First-principles data

[DFT (r2SCAN)] BaInGe2 in Pnma, #62: quadrupole coupling size (In) = 201 MHz, highest NQR line (In) = 33.4 MHz
[DFT (r2SCAN)] SrVCoAs2 in I-4m2, #119: quadrupole coupling size (V) = 1.94 MHz, highest NQR line (V) = 0.415 MHz, field gradient Vzz (Co) = 5.18 ×10²¹ V/m², field gradient's asymmetry (Co) = 0.00, quadrupole coupling size (Co) = 52.7 MHz, highest NQR line (Co) = 11.3 MHz